Computed values

Task: estimate the GGA-PBEsol result for a 2D form of Bi₂Sb₂TeSe₅.
Answer: mixing energy relative to isostructural BiSbTe₃ and BiSbSe₃ sheets 20.60 meV/atom